* monoclinic zirconia, pair made of a substitutional tantalum impurity at the zirconium site and a substitutional lanthanum impurity at the zirconium site, charge +1, spin 1/2, about C1 symmetry, nucleus: Zr with 7 O at 2.01 to 2.38 Å, 2.22 Å from the atom with the most spin: DD-PBE0 on HSE06 geometries (remark: hardly checked against measurements for such a metal; a lower, rearranged state exists; the isotropic part lacks core polarization) axial ⁹¹Zr hyperfine coupling b (A∥ = a + 2b) -2.16 MHz
* HZO (#7), pair made of a substitutional tungsten impurity at the hafnium site and a substitutional fluorine impurity at the oxygen site, polar orthorhombic phase, Hf and Zr in alternate (001) planes, charge 0, spin 3/2, on the O site with 2 Hf and 1 Zr at a mean 2.11 Å, about C1 symmetry, nucleus: Zr with 7 O at 2.04 to 2.25 Å, 3.35 Å from the atom with the most spin: DFT-HSE06 (remark: hardly checked against measurements for such a metal; the isotropic part lacks core polarization) axial ⁹¹Zr hyperfine coupling b (A∥ = a + 2b) 0.30 MHz
* o-hafnium oxide (#29), pair made of a substitutional zirconium impurity at the hafnium site and a substitutional carbon impurity at the oxygen site, charge -1, spin 1/2, on the O site with 4 Hf at a mean 2.18 Å, about C1 symmetry, nucleus: Zr with 6 O at 2.05 to 2.29 Å and 1 C at 2.19 Å, part of the defect, 2.19 Å from the atom with the most spin: DFT-HSE06 (remark: this charge is never the stable one; the electron may be partly the host's own; the isotropic part lacks core polarization) axial ⁹¹Zr hyperfine coupling b (A∥ = a + 2b) -8.76 MHz